First-principles data

HSE06-D3(BJ)//r²SCAN+rVV10 predicts that methoxo(methyl)bis(methylcyclopentadienyl)hafnium adsorbed on SiO2(101) (α-cristobalite, 4.9 Si-H/nm²) (1.63 nm² cell) (remark: not checked against measurements) has an adsorption energy for molecular (undissociated) adsorption, negative if favourable of -0.79 eV.
rev-vdW-DF2//r²SCAN+rVV10 gives tetrakis(dimethylamido)hafnium adsorbed on a full inhibitor layer of aniline (bound by aniline + OH* → C6H6N* + H2O; 4.9 per nm²) on hydroxylated wurtzite ZnO(0001) (5.6 bridging OH/nm²) (1.44 nm² cell) (remark: not checked against measurements; the polar slab has an unscreened field) an adsorption energy for molecular (undissociated) adsorption, negative if favourable of -0.59 eV.